{"formula": "NaLiRaSnSe4", "sg": "I-4", "case": "biaxial ε_∥ = -1.6%, (001) plane", "xc": "PBEsol", "calculated bandgap [eV]": 1.91}
{"formula": "AgH4C2N3Te2", "sg": "P2_1/c", "xc": "GW (G0W0@PBEsol)", "calculated bandgap [eV]": 3.47}